In-Ga-Zn oxide (amorphous, 2:3:1 metal atomic ratio), O atom (bonded to 2 In, 1 Ga and 1 Zn; 3.10 Å from the defect) at an O vacancy holding one H (charge +1; as H on metal; the missing O was bonded to 2 In and 2 Ga; nearest metals Ga at 1.9 Å, In at 2.3 Å, Ga at 2.5 Å, In at 2.8 Å and Ga at 3.6 Å) | DFT-r2SCAN (remark: not checked against measurements; a learned potential made the glass; without the cell's charged background, about 0.2 eV higher per unit of positive charge; with the core hole its sign may differ) | initial-state O 1s core-level binding energy shift relative to the O average in the defect-free film -0.40 eV | initial-state O 1s core-level shift (CLS) from the same atom's binding energy in the pristine structure 0.15 eV